Calculated properties

* tetragonal CrNi14Ga (P4/mmm, no. 123), neutral gallium-on-nickel antisite (Ga_Ni) (site 2 of 5), 32-atom cell, μ_i = μ_i(pure element): r²SCAN formation energy -1.19 eV